When cubic Sb2O3 is calculated with r2SCANh, the magnetization M is 0.0 μB per atom.